Q: What does r2SCAN+rVV10 give for MgGeSbAsO₈ (Cm)?
A: The ΔE_f is -1.7 eV per atom.

Task: estimate the rSCAN result for BaSr2In3Sn3H3 (R3) (remark: doubtful: it includes the strain energy of another functional's geometry).
Answer: ΔE_f -0.5 eV per atom

Q: What does hybrid DFT (HSE06) give for LiLaNCl (R3m) (remark: doubtful: it includes the strain energy of another functional's geometry)?
A: The ΔE_f is -1.6 eV per atom.

Q: What does RPA@r2SCAN give for KRhO₂ (P-3m1)?
A: The ΔE_f is -1.2 eV per atom.

Q: What does AM05 give for ZrSnTe (P4/nmm)?
A: The ΔE_f is -0.8 eV per atom.

Q: What does DFT (LDA) give for WRe₂S₅Te (P3m1)?
A: The ΔE_f is -0.5 eV per atom.

Task: estimate the DFT (LDA) result for SrZnP (C2/m).
Answer: ΔE_f -0.8 eV per atom

Q: What does DFT (LDA) give for TiNiAl4 (Amm2)?
A: The ΔE_f is -0.4 eV per atom.

Q: What does hybrid DFT (HSE06) give for LaNi₂Ga (R-3m)?
A: The ΔE_f is -0.5 eV per atom.

Q: What does optB88-vdW give for GaAlBAs₃ (C222₁) (remark: doubtful: it includes the strain energy of another functional's geometry)?
A: The ΔE_f is -0.2 eV per atom.

Task: estimate the DFT-PBEsol result for Ti₆InSn (P-6m2).
Answer: ΔE_f -0.3 eV per atom

Task: estimate the PET-OMAD-S (machine-learned potential) result for BaCu₂Al₃ (P6/mmm).
Answer: ΔE_f -0.2 eV per atom

Q: What does mBEEF give for Ta2Ru3Al (P4/mmm)?
A: The ΔE_f is -0.6 eV per atom.

Q: What does DFT-PBEsol give for RhCu₃Ag (Cm)?
A: The ΔE_f is 0.1 eV per atom.

Q: What does DFT (r2SCAN) give for Ba₃Ti₂S₆ (I4/mmm)?
A: The ΔE_f is -2.1 eV per atom.

Task: estimate the hybrid DFT (HSE06) result for CaYLiS3 (C2/m).
Answer: ΔE_f -2.1 eV per atom

Task: estimate the PET-OMAD-S (machine-learned potential) result for LaIn2Al (P4/mmm).
Answer: ΔE_f -0.4 eV per atom

Q: What does DFT (r2SCAN) give for Rb₂Ga₂SiGe (P-6m2)?
A: The ΔE_f is -0.2 eV per atom.

Task: estimate the DFT (r2SCAN) result for PdAuNiSn₂ (P3m1).
Answer: ΔE_f -0.2 eV per atom

Task: estimate the r2SCAN+D4 result for B₄Se₄Cl₃F (Amm2).
Answer: ΔE_f -0.8 eV per atom

Task: estimate the DFT (r2SCAN) result for InAl₂P₂Sb (Imm2).
Answer: ΔE_f -0.5 eV per atom

Q: What does DFT-PBEsol give for SrInGe (C2/m)?
A: The ΔE_f is -0.5 eV per atom.

Q: What does DFT (r2SCAN) give for In₂Ga₂P₃As (Cmm2)?
A: The ΔE_f is -0.4 eV per atom.

Task: estimate the DFT (r2SCAN) result for ZnCdPb₂P₃As (P1).
Answer: ΔE_f -0.1 eV per atom